Simulation summary

melt-quenched amorphous Si$_{0.56}$B$_{0.28}$Ba$_{0.16}$O$_{x}$N$_{y}$ (N/(N+O) = 0.48)
functional: r²SCAN+rVV10
remark: a learned potential made the glass
average nearest-neighbor bond length: 1.995 Å
energy of formation ΔE$_{f}$: -2.00 eV atom⁻¹

melt-quenched amorphous Si$_{0.59}$Al$_{0.35}$Y$_{0.06}$O$_{x}$N$_{y}$ (N/(N+O) = 0.5)
functional: r²SCAN
remark: a learned potential made the glass
ε$_{s}$: 9.11